Formula  System  Theory  Result
SiMe3(OH) adsorbed on bare RuAl(110)  non-dissociative adsorption, θ = 1.00 nm⁻²  rev-vdW-DF2  shortest bond from adsorbate O to surface Ru 2.28 angstrom
Si(CH3)3(OH)/Ru(0001)  -  rev-vdW-DF2  shortest O–Ru bond length between adsorbate and surface 2.23 angstrom; length of the longest C-Si bond within the adsorbed species 1.87 angstrom; r(Si–O) within the adsorbate 1.72 angstrom
O2 adsorbed on bare RuO2(110)  coverage 0.85 per nm², intact  vdW-DF2  shortest bond from adsorbate O to surface Ru 2.08 angstrom